PbZnSeTe in P3m1 was studied in DFT-HSE06, where its calculated smallest direct gap equals 0.998 eV and its hole mass (harmonic mean over directions) equals 0.328 m_e.

Pb₂SrS₃ in P3̄m1 (fixed Ba₂SrS₃ cell) was studied in DFT (LDA), where its calculated smallest direct gap equals 1.121 eV.